Simulation summary

intermetallic Hf4RhPd3 in Pm
functional: r²SCAN
states at the Fermi level: 0.69 per eV per atom

intermetallic Y2Zn2InAl in Cm
functional: r²SCAN
states at the Fermi level: 0.47 per eV per atom